First-principles data

substitutional Si at the Hf site in an amorphous HfO$_2$ stack between TiN(001) electrodes, amorphous HfO$_2$, interface 1, 3.1 Å off the electrode outer plane, bonded (1N, 5O), density 8.6×10¹³ cm⁻² by r2SCAN (remark: one site in one model; the defect moves or rebonds away from this site; includes a wider rearrangement of the stack; not checked against measurements) → E^f (electrode Fermi level, μ_Si from Si, μ_Hf from hcp Hf) 2.99 eV
free monolayer of h-BN, recoil ejection of N from the surface, kick 25° from the outward normal at a random open azimuth to the N atom, which has 3 N-B bonds to the surface and is outermost, 4.06 nm² cell at 0 K, one trajectory after a recoil of 20.71 eV by r2SCAN molecular dynamics → elevation of N relative to its starting height at an elapsed time of 39.62 fs 3.58 Å, elevation of N relative to its starting height at an elapsed time of 49.08 fs 4.03 Å